DFT results

r2SCAN predicts that HfTaNiSi$_{2}$ (C2/m, #12) has a mean Bader basin volume (Hf) of 12.9 Å³, a mean Bader basin volume (Ta) of 15.6 Å³, a mean Bader basin volume (Ni) of 13.5 Å³ and a mean Bader basin volume (Si) of 15.6 Å³.
r2SCAN predicts that tetragonal double perovskite Sr2CdWO6 (I4/m) has a mean Bader basin volume (Sr) of 16.7 Å³, a mean Bader basin volume (Cd) of 13.3 Å³, a mean Bader basin volume (W) of 8.4 Å³ and a mean Bader basin volume (O) of 13.5 Å³.
r2SCAN gives NbCoAs (Pnma, #62) a mean Bader basin volume (Nb) of 13.9 Å³, a mean Bader basin volume (Co) of 11.5 Å³ and a mean Bader basin volume (As) of 16.4 Å³.
r2SCAN predicts that Hf$_{2}$Cu$_{2}$Al (P4/mbm, #127) has a mean Bader basin volume (Hf) of 14.8 Å³, a mean Bader basin volume (Cu) of 19.0 Å³ and a mean Bader basin volume (Al) of 15.2 Å³.
r2SCAN predicts that CeSeS (Immm, #71) has a mean Bader basin volume (Ce) of 19.5 Å³, a mean Bader basin volume (Se) of 28.9 Å³ and a mean Bader basin volume (S) of 27.1 Å³.
r2SCAN gives Gd$_{3}$Y$_{13}$O$_{24}$ (C2, #5) a mean Bader basin volume (Gd) of 15.2 Å³, a mean Bader basin volume (Y) of 13.0 Å³ and a mean Bader basin volume (O) of 16.2 Å³.
r2SCAN gives Sc$_{6}$Ga$_{5}$Sb (Cmmm, #65) a mean Bader basin volume (Sc) of 12.7 Å³, a mean Bader basin volume (Ga) of 24.8 Å³ and a mean Bader basin volume (Sb) of 32.1 Å³.
r2SCAN gives Hf4C2SeS (P-6m2) a mean Bader basin volume (Hf) of 12.5 Å³, a mean Bader basin volume (C) of 14.5 Å³, a mean Bader basin volume (Se) of 23.0 Å³ and a mean Bader basin volume (S) of 20.9 Å³.
r2SCAN predicts that BaTaO2N (P4/mmm) has a mean Bader basin volume (Ba) of 20.9 Å³, a mean Bader basin volume (Ta) of 9.4 Å³, a mean Bader basin volume (O) of 12.3 Å³ and a mean Bader basin volume (N) of 14.0 Å³.
r2SCAN predicts that LiMgPtSb (F$\bar{4}$3m, #216) has a mean Bader basin volume (Li) of 3.5 Å³, a mean Bader basin volume (Mg) of 6.1 Å³, a mean Bader basin volume (Pt) of 30.6 Å³ and a mean Bader basin volume (Sb) of 27.9 Å³.
r2SCAN predicts that Ti$_{3}$NiPd$_{3}$ (C2/m, #12) has a mean Bader basin volume (Ti) of 10.7 Å³, a mean Bader basin volume (Ni) of 14.4 Å³ and a mean Bader basin volume (Pd) of 19.6 Å³.
r2SCAN predicts that ScWFe$_{4}$ (F$\bar{4}$3m, #216) has a mean Bader basin volume (Sc) of 9.8 Å³, a mean Bader basin volume (W) of 19.4 Å³ and a mean Bader basin volume (Fe) of 13.0 Å³.